Calculated properties

At the HSE06 level, BaNi2Pb2O7 (I4/mmm) (remark: not the ground state) shows an elastic constant C44 of 53.59 GPa, a largest spin moment on one atom of 1.766 μB, a Poisson's ratio (Hill average) of 0.299, a longitudinal speed of sound in a polycrystal of 5.231 km/s, a transverse speed of sound in a polycrystal of 2.804 km/s and an elastic Debye temperature of 394.0 K.